Computed values

formula; symmetry; system; theory; remark; result
gas-phase ion-pair formation e⁻ + ScCl2(NEt2) → ScCl2⁻ + NEt2⁺ (rearranged) + e⁻; -; -; CCSD(T)//ωB97X-D3(BJ); "not checked against measurements; spin-contaminated"; minimum energy thermochemically required for the reaction at 0 K 7.75 eV
an O vacancy near the interface of HfO2/SiO2 on Si(110); -; 1.2 Å into the amorphous SiO2 from interface 1, the upper (110) face of Si against SiO2, at a site bonded to 2 Si; HSE06; "one site in one model; one charge is only metastable; the defect moves or rebonds away from this site; this method missed its lab check"; "E(+2/0) − EV, with EV of Si -0.43 eV; trap depth below the Si conduction band, +2/0 transition 1.55 eV; (+2/0) charge transition level above the a-SiO2 VBM 3.15 eV; CTL (+2/0) depth below the a-SiO2 CBM 4.32 eV; (+2/0) charge transition level above the a-HfO2 VBM 2.43 eV; CTL (+2/0) depth below the a-HfO2 CBM 3.13 eV"
silicon nitride wet-etch step in which aqueous H3O⁺ breaks the Si-N bond of the model cluster SiF3-NHSiH3 by acid hydrolysis; -; 6 added explicit waters, c(etchant) = 1 mol/L, along the associative path; PBE0-D3(BJ)/SMD//B3LYP-D4; "this method missed its lab check; the change with temperature is unreliable; ωB97M-V's Si-N barriers are far below those from measured etch rates"; "log10 k (Eyring, per bond, k in s⁻¹, 80 °C, 1 M etchant) 5.6; log10 k (Eyring, per bond, k in s⁻¹, 160 °C, 1 M etchant) 5.2"
c-boron nitride; -; magnesium-hydrogen pair (Mg_{B}–H_{i}), charge 0, nearly C3v symmetry, local vibrational mode: the only one, mainly a stretch of N-H; r2SCAN; -; "anharmonic fundamental wavenumber without mode coupling 3412 cm-1; ν_anh(0→2) 6604 cm-1; ν_anh(0→1) with D replacing H 2532 cm-1; anharmonic isotopic frequency ratio ν_H/νD 1.348; (ν_anh − ν_harm)/ν_harm -5.6 %"
amorphous InGaO_x (In/Ga = 1/2); -; "O atom (bonded to 1 In and 2 Ga; 2.43 Å from the defect) at an O vacancy holding two H (charge +2; as one H on metal and a hydroxyl; the missing O was bonded to 1 In and 2 Ga; nearest metals Ga at 1.9 Å, In at 2.2 Å, Ga at 2.5 Å, Ga at 2.8 Å and Ga at 3.6 Å)"; r2SCAN; "not checked against measurements; a learned potential made the glass; without the cell's charged background, about 0.2 eV higher per unit of positive charge; with the core hole its sign may differ"; "initial-state O 1s core-level binding energy shift relative to the O average in the defect-free film -0.63 eV; initial-state O 1s core-level shift (CLS) from the same atom's binding energy in the pristine structure -0.14 eV"
bare Ir(111); -; intact adsorbed WCl6, coverage 0.98 per nm²; r2SCAN on r2SCAN+rVV10 geometries; at best metastable, as a reacted form is lower; work function after adsorption 5.93 eV
interstitial H in non-crystalline In-Ti oxide of metal ratio In:Ti = 5:1; -; mean over O sites coordinated by 3 In and 1 Ti; r2SCAN; "a learned potential made the glass; not checked against measurements"; energy relative to the average O site, charge +1 0.16 eV
C; Fd-3m; Y on C's site, charge 0, spin 1/2, about Cs symmetry, nucleus: C with 4 C at 1.50 to 1.56 Å, 2.16 Å from the atom with the most spin, mean of 2 alike; r2SCAN on HSE06 geometries; in a test radical the isotropic part was over 25% off the all-electron value; "isotropic ¹³C hyperfine coupling constant 8.56 MHz; dipolar ¹³C hyperfine coupling constant T (A∥ = a_iso + 2T) 1.53 MHz"
amorphous In-Ga oxide (In:Ga = 2:1); -; In atom (bonded to 6 O at 2.07 to 2.32 Å), defect-free, quenched sample 7; r2SCAN with semicore states; "such values missed their lab check, which had only other elements; a learned potential made the glass"; ¹¹⁵In quadrupolar coupling constant C_Q 246 MHz
gas-phase reaction WOCl2I2 + HI → WOClI3 + HCl; -; -; PBE0-D3(BJ)//ωB97X-D3(BJ); the same calculation in ωB97M-V missed its lab check on activation energies; activation enthalpy at 298 K relative to the separated reactants on the singlet surface 36.5 kJ mol⁻¹
amorphous GaZnO_x (Ga/Zn = 1/1); -; O atom (neighbours Ga at 1.81 Å (which has 4 O), Ga at 1.85 Å (4 O), Zn at 1.98 Å (5 O)), sample 1, generated by quenching, no defect introduced, smeared by 1 eV, energy axis anchored to the peak position measured for ZnO; r2SCAN with a full core hole; "not checked against measurements; a learned potential made the glass"; "σ_peak (O K-edge absorption, 1st of 2 peaks) 1.04 Mb; O K-edge XAS peak cross-section (peak 2 of 2) 0.68 Mb"
the reaction Mo(N(CH3)2)4* → Mo(CH3NCH2)(N(CH3)2)3* + H* on Mo/Si-terminated tetragonal MoSi2(110); -; -; rev-vdW-DF2; this method missed its lab check; "energy barrier for the surface reaction from the adsorbed initial state 0.60 eV; apparent activation energy relative to the gas-phase reactant -3.55 eV"
hydroxylated anatase TiO2(001), with 4.7 terminal OH per nm²; -; "C atom (in C5H5Mg; bonded to H, 2 C and Mg; one of 5 alike) of the adsorbed product of the step O-H* + MgCp2 → O-Mg(C5H5)* + CpH, coverage 0.78 per nm²"; r2SCAN+rVV10; "the real surface's full reconstruction is left out; the product may have lower forms"; "internuclear distance of the carbon-hydrogen bond 1.08 Å; shortest C–C bond length 1.41 Å; longest C–C bond length 1.42 Å; internuclear distance of the carbon-magnesium bond 2.36 Å; vertical distance above the highest heavy atom of the adsorbate-free surface 2.7 Å"
indium phosphide; -; oxygen-sulfur pair (O_{P}–S_{P}), charge +1, spin 1/2, about Cs symmetry, nucleus: S with 4 In at 2.63 to 2.72 Å, part of the defect, 2.72 Å from the atom with the most spin; HSE06; "this charge is never the stable one; the isotropic part lacks core polarization"; "³³S hfcc a_iso 18.6 MHz; ³³S anisotropic hf interaction constant b (A_parallel = a_iso + 2b) 1.98 MHz"
amorphous InGaZnO4 cooled from the melt at 3 K/ps; -; "O atom (bonded to 3 In and 1 Ga; 2.95 Å from the defect) at an O vacancy holding one H (charge -1; as H on metal; the missing O was bonded to 3 Ga; nearest metals Ga at 1.7 Å, Ga at 2.0 Å, Ga at 2.2 Å, Ga at 3.0 Å and Zn at 3.3 Å)"; HSE06 on r2SCAN geometries; "such values missed their lab check; a learned potential made the glass; metals trap two of the electrons, and in HSE06 such forms are almost never as stable as charge +1"; electric quadrupole coupling constant C_Q of the O-17 nucleus -2.63 MHz
cubic yttria; -; substitutional calcium impurity at the yttrium site (Ca_{Y}), charge 0, spin 1/2, on the Y site with 6 O at a mean 2.28 Å, about C1 symmetry, nucleus: Y with 6 O at 2.17 to 2.53 Å, 2.53 Å from the atom with the most spin; PBEsol on HSE06 geometries; "a lower, rearranged state exists; the isotropic part lacks core polarization"; "A_iso(⁸⁹Y) 6.11 MHz; ⁸⁹Y uniaxial hyperfine constant (A∥ − a_iso)/2 -1.31 MHz"
C on Ga's site with added H near the interface of Al2O3 on GaN(0001); -; d = 1.3 Å into GaN, interface 1: Ga-polar GaN(0001)/Al2O3; HISS; "one site in one model; the passivant doesn't stay bonded at the defect; includes a wider rearrangement of the stack; the same calculation in HSE06 missed its lab check"; trap energy ET − EV for the 0/-2 transition, with respect to the GaN valence band 3.82 eV
cubic boron arsenide; #216; carbon-hydrogen pair (C_{As}–H_{i}), charge 0, C3v symmetry, local vibrational mode: the 2nd highest of 9, shared by the defect's H and C, 2-fold degenerate; r2SCAN; -; "fraction of the mode's kinetic energy localized on the defect's H atom 0.50; fraction of the mode's kinetic energy localized on the defect's C atom 0.31; mode KE fraction on one B at 1.70 Å from defect C (max. of 3 values) 0.06; kinetic energy fraction of the mode localized on the 2nd largest contributor of the 3 B neighbors at 1.70 Å from the defect C 0.06; fraction of the mode's kinetic energy on a B atom 1.70 Å from the defect's C atom (3rd largest fraction among 3 such atoms) 0.06"
O interstitial near the amorphous Al2O3/amorphous InGaZnO4 interface; -; on the a-InGaZnO4 side, 4.4 Å from interface 1, bonds: 2 O at charge +2, 2 Ga and 1 Zn at charge -2; HSE06; "one site in one model; a metastable level; the glass itself may hold the carrier; the defect moves or rebonds away from this site; its depth differs with its charge; this method missed its lab check"; "(+1/0) charge transition level above the a-InGaZnO4 VBM 0.77 eV; CTL (+1/0) depth below the a-InGaZnO4 CBM 1.85 eV; (+1/0) charge transition level above the a-Al2O3 VBM 0.36 eV; CTL (+1/0) depth below the a-Al2O3 CBM 5.08 eV"
Nb on Mo's site beside P on S's site in free-standing monolayer 2H-MoS2; -; -; rev-vdW-DF2; "a lower bound, as the guest's own compounds aren't counted; not checked against measurements"; "formation energy when neutral (Mo-rich, with Nb from bcc Nb and P from black P) 0.43 eV; formation energy when neutral (S-rich, with Nb from bcc Nb and P from black P) -0.91 eV"
cleavage of the Si–N bond by aqueous F⁻ in the SiF3-NHCH3 cluster model of SiCN; -; 3 added explicit waters, c(etchant) = 1 mol/L, along the associative path; LC-ωPBE-D3(BJ)/SMD//B3LYP-D4; "this method missed its lab check; ωB97M-V's Si-N barriers are far below those from measured etch rates"; "ΔG‡ at 25 °C (maximum rise in G from the reactants or any prior minimum) 49.7 kJ mol⁻¹; log10 k (Eyring, per bond, k in s⁻¹, 25 °C, 1 M etchant) 4.1"
gaseous Ta(O)Me; -; name: methyloxotantalum; G0W0@ωB97X-D3(BJ)//ωB97X-D3(BJ); "not checked against measurements; spin-contaminated"; "electron binding energy of occupied level 1, numbered downward from the highest with degenerate levels taken together 7.5 eV; electron binding energy of occupied level 2, numbered downward from the highest with degenerate levels taken together 11.0 eV; electron binding energy of occupied level 3, numbered downward from the highest with degenerate levels taken together 12.1 eV; electron binding energy of occupied level 4, numbered downward from the highest with degenerate levels taken together 12.4 eV; electron binding energy of occupied level 5, numbered downward from the highest with degenerate levels taken together 14.6 eV; electron binding energy of occupied level 6, numbered downward from the highest with degenerate levels taken together 22.3 eV"
gallium nitride; -; lithium-tin pair (Li_{Ga}–Sn_{Ga}), defect charge of -1; r2SCAN; -; "Q_Ga (Bader, single atom at r = 3.9 Å from the defect centre) 1.60 e; avg. Bader charge (2 Ga sites, 4.1 Å from defect center) 1.61 e; avg. Bader charge (2 Ga sites, 4.5 Å from defect center) 1.61 e"
otherwise H-terminated AlN(0001); -; reaction SiH3* + H* → SiH4(g) (recombinative desorption) at two neighbouring top atoms (Al-SiH3 and Al-H), three out of four top-layer atoms carry H, 1.00 nm² simulation cell; rev-vdW-DF2//r2SCAN+rVV10; not checked against measurements; ΔE_rxn (separated products) 2.85 eV